Calculated properties

Task: estimate the r²SCAN result for PbCrPaO6 (P312).
Answer: theoretical direct gap Eg^dir 1.55 eV and theoretical band gap with SOC 1.33 eV

Task: estimate the r2SCAN+rVV10 result for Br6 K2 Pb1 (P21/c, #14).
Answer: theoretical direct gap Eg^dir 1.12 eV and theoretical band gap with SOC 1.05 eV

Q: What does HSE06 give for CdRhNpO6 (P-31c)?
A: The theoretical direct gap Eg^dir is 1.29 eV.

Task: estimate the r2SCAN+rVV10 result for Ba4 Pu1 S6 (R-3c, #167).
Answer: theoretical direct gap Eg^dir 1.05 eV and theoretical band gap with SOC 1.10 eV

Task: estimate the HSE06 result for P2 Rb2 S7 Y1 (C2, #5).
Answer: theoretical direct gap Eg^dir 3.26 eV and theoretical band gap with SOC 3.25 eV

Task: estimate the HSE06 result for O5 Pb1 Pu1 (C2/c, #15).
Answer: theoretical direct gap Eg^dir 1.89 eV and theoretical band gap with SOC 1.77 eV

Task: estimate the HSE06 result for Ca1 O6 Te1 Zn2 (R3, #146).
Answer: theoretical direct gap Eg^dir 4.00 eV, theoretical band gap with SOC 3.94 eV and theoretical minimum vertical band gap in the presence of SOC 4.00 eV

Q: What does HSE06 give for B2 Ba2 Be2 O7 (P-6c2, #188)?
A: The theoretical direct gap Eg^dir is 5.75 eV and the theoretical band gap with SOC is 5.53 eV.

Q: What does HSE06 give for O6 Sn1 Sr2 Y1 (P21/c, #14)?
A: The theoretical direct gap Eg^dir is 0.20 eV.

Q: What does HSE06 give for C32H20N4 (P-1, #2)?
A: The theoretical direct gap Eg^dir is 2.47 eV and the theoretical band gap with SOC is 2.30 eV.

Q: What does GW (G₀W₀@r2SCAN) give for CdGa4Sb4Se (R3m)?
A: The theoretical direct gap Eg^dir is 0.74 eV, the VBM quasiparticle weight Z is 0.75, the quasiparticle weight at the conduction band minimum is 0.76, the theoretical band gap with SOC is 0.53 eV and the theoretical minimum vertical band gap in the presence of SOC is 0.53 eV.

Q: What does HSE06 give for La2ThSe5 (Pnma)?
A: The theoretical direct gap Eg^dir is 1.79 eV, the theoretical band gap with SOC is 1.63 eV and the theoretical minimum vertical band gap in the presence of SOC is 1.63 eV.